Computed values

According to r2SCAN+rVV10, antipolar orthorhombic (Pbca) HfO2 with Ce on 12.5% of the cation sites, with the dopants filling adjacent cation planes in turn, normal to the polar phase's c axis (stress-free, Hf28Ce4O64 cell) has a smallest pseudocubic lattice constant of 5.054 Å, a median of the three pseudocubic lattice parameters of 5.103 Å and a longest pseudocubic lattice parameter of 5.256 Å.
According to PBEsol on r2SCAN geometries, Sn substituting for N (SnN) in Ta2N [P-31m, No. 162] (lowest-energy inequivalent site, rich limits bounded by the elemental phases or spontaneous vacancy formation, competing compounds not considered) (remark: not checked against measurements) has a heat of solution of bulk tin at the Ta-rich limit of 7.21 eV and a heat of solution of bulk tin at the N-rich limit of 10.38 eV.
According to rev-vdW-DF2, SiOC(CH3)(CHC(CH3)(O)) on the (321) surface of molybdenum has a shortest C-Mo distance (adsorbate C, surface Mo) of 2.35 Å, a shortest O-Mo distance (adsorbate O, surface Mo) of 2.14 Å, a shortest Si-Mo distance (adsorbate Si, surface Mo) of 2.48 Å, a maximum C-C bond length within the adsorbate of 1.51 Å, a longest carbon-oxygen bond length in the adsorbate of 1.45 Å and an O–Si bond length in the adsorbate of 1.90 Å.
According to PBEsol (partly with r2SCAN force constants) + T-matrix and Boltzmann transport, an interstitial Ni atom (Ni_i) in zinc-blende Ge0.5Si0.5 (ordered cell, neutral defect density 1e20 cm⁻³) (remark: the same calculation in r2SCAN missed its lab check; the real, disordered material conducts heat much less well; rough, as an atom is too loosely held to be harmonic) has a mean defect-induced phonon scattering rate at 0.5 THz of 0.013 ns⁻¹, a mean defect-induced phonon scattering rate at 1 THz of 0.30 ns⁻¹, a mean defect-induced phonon scattering rate at 1.5 THz of 22 ns⁻¹, a mean defect-induced phonon scattering rate at 2 THz of 22 ns⁻¹, a mean defect-induced phonon scattering rate at 3 THz of 62 ns⁻¹ and a mean defect-induced phonon scattering rate at 4 THz of 70 ns⁻¹.